Computed values

Within PBEsol, Cl diffusion along the coherent interface of Ir(111) with Ru(0001) (coincidence lattice with 1:1 surface cells, θ = 0°, ε(Ru) = 0.5%, 0.5%) (remark: the same calculation in r2SCAN missed its lab check; an idealized interface; the defect probably lies lower away from the interface) is found to have a minimum activation energy over directions, referenced to bulk diffusion of 0.49 eV and a Qgb − Qv + E_seg (minimum over directions, E_seg < 0 for segregation) of -0.18 eV.
Within PBEsol, Mg diffusion along the coincidence interface of Cu(111) with Ti(0001) (matched at 4:3 surface cells, rotated by 30°, Ti strained by -0.6% and -0.6%) (remark: the same calculation in r2SCAN missed its lab check; an idealized interface; may depend on the cell's width) is found to have a minimum activation energy over directions, referenced to bulk diffusion of -0.20 eV and a Qgb − Qv + E_seg (minimum over directions, E_seg < 0 for segregation) of -0.24 eV.